Simulation summary

HSE06 (partly with r2SCAN force constants) + T-matrix and Boltzmann transport gives In on Si's site in 4H-SiC (P63mc) (4H polytype, hexagonal (h) Si site, charge -1, no free-carrier scattering, 1e20 defects/cm³) (remark: the same calculation in r2SCAN missed its lab check on dopants that give free carriers; the defect's scattering is probably a little low; from a small supercell, whose images affect the defect strongly) a mean phonon-defect scattering rate τ⁻¹ at a frequency of 2 THz of 1.2 ns⁻¹, a mean phonon-defect scattering rate τ⁻¹ at a frequency of 3 THz of 13 ns⁻¹, a mean phonon-defect scattering rate τ⁻¹ at a frequency of 4 THz of 270 ns⁻¹, a mean phonon-defect scattering rate τ⁻¹ at a frequency of 6 THz of 120 ns⁻¹, a mean phonon-defect scattering rate τ⁻¹ at a frequency of 8 THz of 67 ns⁻¹ and a mean phonon-defect scattering rate τ⁻¹ at a frequency of 12 THz of 75 ns⁻¹.